{"compound": "near-interface N vacancy in SiO₂/GaN(11̄00)", "system": "6.2 Å into the GaN from interface 1, total charge +2, reaction: H in the N vacancy → the vacancy + H on a nearby anion", "method": "HSE06", "remark": "one path at one site in one model; a higher saddle may be missing; not checked against measurements", "activation energy of the forward reaction [eV]": 2.24, "activation energy for the reverse reaction, Ea,r [eV]": 1.07}
{"compound": "As dangling bond with one As, one Ga and one In back-bond near the Al₂O₃/As-terminated In₀.₅Ga₀.₅As(001) interface", "system": "1.4 Å into the In0.5Ga0.5As from interface 2, the lower As-terminated (001) face of In0.5Ga0.5As against Al2O3, total charge 0, reaction: among the atoms of As-H + HF, a step that breaks As-H, As-H and Al-F and forms As-F and H-H", "method": "RPBE", "remark": "one path at one site in one model; a more direct path may be much lower; more than one step, with one saddle converged; no saddle lies above both ends; not checked against measurements", "activation energy of the forward reaction [eV]": 1.79}
{"compound": "near-interface N vacancy in Al₂O₃/Al₀.₂₅Ga₀.₇₅N(0001)", "system": "6.1 Å into the Al0.25Ga0.75N from interface 2, the N face, (000-1), of Al0.25Ga0.75N against Al2O3, total charge +1, reaction: the N vacancy + H2 → 2 H on its cations", "method": "HISS", "remark": "one path at one site in one model; the H2 is bound to the site; the start is hardly a minimum; more than one step, with one saddle converged; not checked against measurements", "activation energy of the forward reaction [eV]": 0.04}
{"compound": "In DB (neighbors: 2 As, 1 O) near the Al₂O₃/InAs(001) interface (In-terminated InAs)", "system": "0.7 Å into the InAs from interface 2, the lower cation-terminated (001) face of InAs against Al2O3, total charge 0, reaction: In• + NH3 → In-NH2 + H", "method": "HISS", "remark": "one path at one site in one model; the released atom ends up bonded, not free; more than one step, with one saddle converged; a carrier stays in the bands, so the reacting atoms have another charge; not checked against measurements", "activation energy of the forward reaction [eV]": 2.24, "activation energy for the reverse reaction, Ea,r [eV]": 0.98}
{"compound": "O vacancy near the SiO₂/4H-SiC interface on the polar basal-plane faces", "system": "5.2 Å into the amorphous SiO2 from interface 1, the Si face, (0001), of 4H-SiC against SiO2, total charge 0, reaction: Si-Si + a free H atom → Si• + H-Si, or a bridge of H", "method": "LC-ωPBE", "remark": "one path at one site in one model; the climb out of an intermediate well exceeds this barrier; more than one step, with one saddle converged; not checked against measurements", "activation energy of the forward reaction [eV]": 0.08}
{"compound": "•Si≡Si3 defect near the HfSiO₄/Si(001) interface", "system": "0.5 Å into the Si from interface 2, the lower (001) face of Si against HfSiO4, total charge 0, reaction: Si• + HF → Si-F + H", "method": "HISS", "remark": "one path at one site in one model; the released atom ends up bonded, not free; not checked against measurements", "activation energy of the forward reaction [eV]": 1.65, "activation energy for the reverse reaction, Ea,r [eV]": 1.83, "energy of reaction (final minus initial state) [eV]": -0.19}
{"compound": "an N vacancy near the interface of amorphous Al2O3 on amorphous Si3N4", "system": "0.3 Å into the amorphous Si3N4 from interface 1, total charge +1, reaction: among the atoms of the N vacancy + H2, a step that breaks Si-Si, Al-O, Al-O and H-H and forms Si-H, Si-H, Al-O and Al-H", "method": "HSE06", "remark": "one path at one site in one model; a more direct path may be much lower; not checked against measurements", "activation energy of the forward reaction [eV]": 0.74, "activation energy for the reverse reaction, Ea,r [eV]": 1.22}
{"compound": "O vacancy near the interface of amorphous SiO₂ on one-layer MoS₂", "system": "4.5 Å into the amorphous SiO2 from interface 1, total charge 0, reaction: Si-Si + H2 → Si-H + H-Si", "method": "r²SCAN+rVV10", "remark": "one path at one site in one model; may include a change elsewhere in the stack; not checked against measurements", "activation energy of the forward reaction [eV]": 2.60, "activation energy for the reverse reaction, Ea,r [eV]": 2.76, "energy of reaction (final minus initial state) [eV]": -0.16}